r2SCAN+rVV10 run on Zr2Tl2N [P-3m1] finished: volume per atom = 19.1 A^3/atom